GFN1-xTB (tight binding) run on cubic intermetallic Pd7Al [No. 225] finished: lowest optical phonon frequency at Γ (imaginary shown as negative) = 65.99 cm^-1
MACE-MPA-0+D3(BJ) (machine-learned potential) run on orthorhombic tin hafnium oxide SnHfO4 [No. 47], lattice fixed to that of SnGeO4 finished: lowest optical phonon frequency at Γ (imaginary shown as negative) = -144.9 cm^-1
HISS run on TiTaCu [P4/nmm], at 9 GPa finished: lowest optical phonon frequency at Γ (imaginary shown as negative) = 101.4 cm^-1
PBEsol run on monoclinic magnesium niobium oxide Mg3Nb2O8 [No. 12] finished: lowest optical phonon frequency at Γ (imaginary shown as negative) = 118.7 cm^-1, average high-frequency dielectric constant = 3.684, isotropically averaged refractive index n(λ → ∞) = 1.919